DFT results

SnGe<sub>5</sub>N<sub>8</sub> (I-4) by TASK (remark: doubtful) -> hole effective mass (harmonic mean over directions) 1.667 m0